DFT results

We ran DFT (r2SCAN) on the P_i defect in tantalum metal (Im-3m) (most stable site, P next to 6 Ta, P taken from PH3 with release of H2) (remark: not checked against measurements) and found that its energy of solution ΔE_sol (ZPE not included) is 0.13 eV and its zero-point-corrected energy of solution ΔE_sol is -0.03 eV.
When the Fe_Al defect in Al1 Os1 (Pm-3m) is calculated with PBEsol on r2SCAN geometries (remark: not checked against measurements), the Fe impurity formation energy, referenced to bulk Fe and bulk Al is 0.97 eV.
We ran DFT (r2SCAN) on the Sb_Ti defect in titanium mononitride (Fm-3m) (rich limits set by the pure elements or spontaneous vacancies, ignoring other compounds) (remark: not checked against measurements) and found that its dissolution energy of Sb from bulk Sb (Ti-rich) is 7.54 eV and its dissolution energy of Sb from bulk Sb (N-rich) is 5.32 eV.
When the Fe_Hf defect in hafnium metal (P6_3/mmc) is calculated with optB86b-vdW on r2SCAN geometries (remark: not checked against measurements), the Fe defect formation energy (reference: elemental bulk Fe) is 1.02 eV.
When Zr on Nb's site in Nb2N (P-31m) (rich limits set by the pure elements or spontaneous vacancies, ignoring other compounds) is calculated with PBEsol on r2SCAN geometries (remark: not checked against measurements), the dissolution energy of Zr from bulk Zr (Nb-rich) is -0.53 eV and the dissolution energy of Zr from bulk Zr (N-rich) is -2.13 eV.
When the Ag_Si defect in trinickel silicide (Pm-3m) (rich limits set by the pure elements or spontaneous vacancies, ignoring other compounds) is calculated with RPBE on r2SCAN geometries (remark: not checked against measurements), the dissolution energy of Ag from bulk Ag (Ni-rich) is 1.47 eV and the dissolution energy of Ag from bulk Ag (Si-rich) is 3.17 eV.
When Y dissolved interstitially in a-SiCN:H with 21% H (charge +2, Fermi level at mid-gap, mean over cells' lowest sites) is calculated with r2SCAN+rVV10 on r2SCAN geometries (remark: not checked against measurements; the glass is a bond-switching model; the guest binds to a flaw of the glass in some cells; the glass settled further in some cells; charge or spin leaves the guest in some cells), the formation energy in the Y-rich limit (bulk Y reference) is -1.65 eV and the formation energy with μ_Y set to the energy of an isolated Y atom is -5.99 eV.
When an extra Fe atom in amorphous HfO2 (charge +1, Fermi level at mid-gap, mean over cells' lowest sites) is calculated with DFT (r2SCAN) (remark: not checked against measurements; a learned potential made the glass; the glass settled further in some cells), the formation energy in the Fe-rich limit (bulk Fe reference) is 1.13 eV and the formation energy with μ_Fe set to the energy of an isolated Fe atom is -3.49 eV.
When phosphorus trapped by the titanium vacancy in titanium monosilicide (Pnma) (P next to 2 Si and 6 Ti, one Si atom moved from its own site to a site of Ti, including the vacancy's formation, P taken from P2 gas, removed Ti referred to the pure element) is calculated with PBEsol on rescaled r2SCAN geometries (remark: not checked against measurements), the energy of solution ΔE_sol (ZPE not included) is 2.02 eV and the dissolution energy with r2SCAN zero-point correction is 2.05 eV.
We ran r2SCAN+rVV10 on r2SCAN geometries on an extra Al atom in amorphous Al2SiO5 (charge +1, Fermi level at mid-gap, mean over cells' lowest sites) (remark: not checked against measurements; a learned potential made the glass) and found that its formation energy in the Al-rich limit (bulk Al reference) is -0.71 eV.
We ran DFT (r2SCAN) on an additional tantalum atom in the amorphous Si3N4 matrix (charge +1, Fermi level at mid-gap, mean over cells' lowest sites) (remark: not checked against measurements; a learned potential made the glass; the guest binds to a flaw of the glass in some cells) and found that its formation energy in the Ta-rich limit (bulk Ta reference) is 1.40 eV and its formation energy with μ_Ta set to the energy of an isolated Ta atom is -6.52 eV.
When the Ru_Ta defect in N3 Ta4 (I4/mmm) (vacancy-ordered rock-salt structure, the lowest of the inequivalent sites) is calculated with RPBE on r2SCAN geometries (remark: not checked against measurements), the Ru impurity formation energy, referenced to bulk Ru and bulk Ta is 2.20 eV.
When the Ru_i defect in trimolybdenum silicide (Pm-3n) is calculated with optB86b-vdW on r2SCAN geometries (remark: not checked against measurements), the Ru defect formation energy (reference: elemental bulk Ru) is 5.73 eV.
When Ni on Ti's site in RuTi (Pm-3m) (rich limits set by the pure elements or spontaneous vacancies, ignoring other compounds) is calculated with PBEsol on r2SCAN geometries (remark: not checked against measurements), the dissolution energy of Ni from bulk Ni (Ru-rich) is 0.70 eV and the dissolution energy of Ni from bulk Ni (Ti-rich) is 2.21 eV.
When the Sb_i defect in zirconium boride (P6/mmm) is calculated with optB86b-vdW on r2SCAN geometries (remark: not checked against measurements; may not be converged with the cell's size; it pushes an atom of B off its site), the Sb defect formation energy (reference: elemental bulk Sb) is 12.50 eV.
We ran RPBE on rescaled r2SCAN geometries on sulfur trapped by the molybdenum vacancy in molybdenum mononitride (Pnma) (S next to 5 Mo and 4 N, host N displaced off the lattice sites, including the vacancy's formation, S taken from S2 gas, removed Mo referred to the pure element) (remark: not checked against measurements; the defect's cell may have distorted, which slightly raises its energy) and found that its energy of solution ΔE_sol (ZPE not included) is 2.99 eV and its dissolution energy with r2SCAN zero-point correction is 3.04 eV.
We ran optB86b-vdW on r2SCAN geometries on the La_Ru defect in ruthenium monoaluminide (Pm-3m) (rich limits set by the pure elements or spontaneous vacancies, ignoring other compounds) (remark: not checked against measurements) and found that its dissolution energy of La from bulk La (Ru-rich) is 2.76 eV and its dissolution energy of La from bulk La (Al-rich) is 1.50 eV.
We ran RPBE on r2SCAN geometries on an additional gallium atom in the amorphous Ti35Al15N50 matrix (relaxed from the largest voids, mean over sites) (remark: not checked against measurements; a learned potential made the glass) and found that its formation energy in the Ga-rich limit (bulk Ga reference) is 1.64 eV.
When an extra Ir atom in hydrogenated amorphous silicon carbonitride (SiCN:H) with 21% H (charge +2, Fermi level at mid-gap, mean over cells' lowest sites) is calculated with DD-PBE0 on r2SCAN geometries (remark: not checked against measurements; the glass is a bond-switching model; the guest binds to a flaw of the glass in some cells; the glass settled further in some cells; an electronic state is unsure), the formation energy with μ_Ir set to the energy of an isolated Ir atom is -5.13 eV.
When one He atom in GeO2 with an amorphous structure (at one cell's lowest site, centred 3.1 Å from the nearest atom of the undisturbed glass, closest contact He to O 3.09 Å) is calculated with r2SCAN on r2SCAN+rVV10 geometries (remark: not checked against measurements; a learned potential made the glass), the E_sol (vs. free gas, < 0 if bound) is 0.00 eV.
When one N2 molecule in Ga2O3 with an amorphous structure (at one cell's lowest site, centred 0.77 Å from the nearest atom of the undisturbed glass, closest contact N to O 2.48 Å) is calculated with r2SCAN+rVV10 (remark: not checked against measurements; a learned potential made the glass; bonds of the glass change), the E_sol (vs. free gas, < 0 if bound) is 0.87 eV and the zero-point vibrational energy (ZPVE) correction to the solution energy is 0.06 eV.
When the Li_i defect in niobium metal (Im-3m) is calculated with PBEsol on r2SCAN geometries (remark: not checked against measurements), the Li defect formation energy (reference: elemental bulk Li) is 3.58 eV.
When the Ca_Sc defect in Al1 Sc1 (Pm-3m) (rich limits set by the pure elements or spontaneous vacancies, ignoring other compounds) is calculated with PBEsol on r2SCAN geometries (remark: not checked against measurements), the dissolution energy of Ca from bulk Ca (Sc-rich) is 0.83 eV and the dissolution energy of Ca from bulk Ca (Al-rich) is -0.10 eV.
When the Na_i defect in niobium disilicide (P6_222) is calculated with DFT (r2SCAN) (remark: not checked against measurements; it pushes an atom of Si off its site), the Na defect formation energy (reference: elemental bulk Na) is 5.97 eV.